La2InGe2 [P4/mbm]
functional: r2SCAN+rVV10
net magnetization: 0.00 μB per atom

K2SiAs2 [Ibam]
functional: DFT (r2SCAN)
r2SCAN phonon thermal conductivity in the a direction at 300 K from Boltzmann transport theory: 1.12 W/m·K
κ_lat,b (300 K, BTE, r2SCAN): 0.87 W/m·K
c-axis κ_lat at 300 K from first-principles Boltzmann transport (r²SCAN): 2.80 W/m·K
Λ50 at 300 K (phonon BTE, r2SCAN): 16.6 nm
isotopically pure average lattice thermal conductivity at 300 K (r2SCAN, BTE): 1.62 W/m·K
relative weight of four-phonon processes in the scattering of heat-conducting phonons at 300 K (r2SCAN Boltzmann transport): 11.6 %

ZrZnCs2Se4 [Fddd], temperature: 300
functional: hybrid DFT (HSE06)
κph at 300 K along the most thermally conductive direction, from the BTE at the HSE06 level: 1.02 W/m·K
orientation-averaged phonon thermal conductivity at 300 K excluding phonon-isotope scattering (BTE with the HSE06 hybrid functional): 0.47 W/m·K
four-phonon scattering rate normalized to the total rate for heat-carrying phonons at 300 K (BTE at the HSE06 level): 23.6 %
phonon mean free path at which the normalized cumulative κL reaches 0.5 (BTE with HSE06, T = 300 K): 3.8 nm
lattice contribution to the a-axis thermal conductivity at 300 K (HSE06 + BTE): 1.02 W/m·K
lattice thermal conductivity along the b axis at 300 K from the Boltzmann transport equation with HSE06: 0.20 W/m·K

Bi2Pt2Cs [I4/mmm]
functional: r2SCAN+rVV10
ωp (E ∥ a): 5.31 eV
intraband plasma frequency for b-axis polarisation: 5.31 eV
plasma energy along the c direction: 1.15 eV
maximum plasma frequency over all directions: 5.31 eV